Crystal & Theory & Calculated band gap [eV] \\
\hline
pyrite ferrous disulfide & DD-r²SCANH & 1.51 \\